Mn2CoNiGe2 in P-6m2, -1.5% biaxial strain in the (0001) plane, other dimensions held by rev-vdW-DF2 => density of states N(E) averaged over approximately E_F ± 0.2 eV 0.785 states/eV per atom, spin polarization near the Fermi level -19.60 %, largest local magnetic moment (spin contribution) 2.490 Bohr magnetons, elastic strain energy 8.500 meV/atom, average in-plane stress (tensile positive) -7.225 GPa